According to LDA, wz-ZnO with Zr and compensating vacancies on 2.08% and 2.08% of the cation lattice sites, respectively (stress-free, Zn46ZrO48 SQS supercell, one configuration) (remark: the same calculation in r2SCAN+rVV10 missed its lab check) has an ε_∞ perpendicular to c of 4.97 and an ε_∞,∥ of 5.02.